| Formula | Symmetry | Functional | Result |
|---|---|---|---|
| TiCo₂Zn | P4/mmm, tetragonal | DFT (r2SCAN) | nearest neighbours (Co–Zn) 2.53 Å; nearest neighbours (Ti–Co) 2.53 Å |
| CuC₁₀N₂H₈Cl₄ | P1̄, triclinic | r2SCAN+rVV10 | gap slope with pressure -4.5 meV/GPa; calculated gap slope with log volume 0.06 eV; calculated least direct gap slope with log volume 0.10 eV; hydrostatic bulk modulus 12.5 GPa |
| Zr2CrB6 | P6/mmm | DFT (r2SCAN) | volume 9.6 Å³ per atom |
| ScSi2 | I41/amd | DFT (r2SCAN) | nearest neighbours (Si–Si) 2.36 Å; nearest neighbours (Sc–Si) 2.73 Å |
| PdAu₃Al | C2/m, monoclinic | DFT (r2SCAN) | mean interband ε2 from 800 to 2500 nm 52 |
| C8H8Ag2N6O7S | Cc | r2SCAN+rVV10 | energy above hull 498 meV/atom; cohesive energy 4.48 eV/atom; density 2.58 g/cm³ |
| C₁₈H₁₀N₄O₄Zn | P1̄, triclinic | r2SCAN+rVV10 | elastic constant (C24) 0.8 GPa; elastic constant (C25) -2.6 GPa; elastic constant (C26) 5.6 GPa; elastic constant (C34) 3.6 GPa; elastic constant (C35) -0.7 GPa; elastic constant (C36) -7.6 GPa |
| NiPdO3 | C2/c | r2SCAN+U | formation energy -0.71 eV per atom |